Calculated properties

Within GGA-PBEsol, CsLaCl4 (space group R-3m) (at 6 GPa) is found to have a change in volume of -15.13 %.

rhombohedral LaFeO3 (space group R-3c) (at 4 GPa) was studied in GGA-PBEsol, where its change in volume equals -2.144 %.

Within GGA-PBE, CdIn2SiO6 (space group P4/mmm) (under 8 GPa pressure) is found to have a change in volume of -5.255 %.

Within GGA-PBE, Sr2TiPbO6 (space group P4/mmm) (under 1.5 GPa pressure) is found to have a change in volume of -1.090 %.

Within GGA-PBEsol, CsNaPb2Br6 (space group P4/mmm) (at 3 GPa) is found to have a change in volume of -10.88 %.

NaLaZr2O6 (space group P4/mmm) (at 16 GPa) was studied in GGA-PBE, where its change in volume equals -8.214 %.

Cu2PI (space group P-6m2) (under 3 GPa pressure) was studied in PBE+D3(BJ), where its change in volume equals -5.883 %.

Within GGA-PBEsol, YNi2Si2 (space group I4/mmm) (under 8 GPa pressure) is found to have a change in volume of -4.742 %.